DFT results

r2SCAN molecular dynamics run on bare a-HfO2, recoil ejection of O from the surface, individual trajectory of oxygen recoiling perpendicularly outward from 1.21 Å below the slab's highest atom, initial kinetic energy 11.13 eV, 3 O–Hf bonds to the surface, 0 K, 1.19 nm² cell (remark: a learned potential made the glass) finished: vertical rise Δz of O at 59.83 fs = 3.51 angstrom, vertical rise Δz of O at 77.35 fs = 4.02 angstrom